Simulation summary

B1WC predicts that Al2 As4 Ga1 In2 Sb1 (space group Imm2) (remark: doubtful: it includes the strain energy of another functional's geometry) has a mixing enthalpy with respect to Imm2 In$_2$Ga$_3$As$_4$Sb and Imm2 In$_2$Al$_3$As$_4$Sb of -5.28 meV/atom.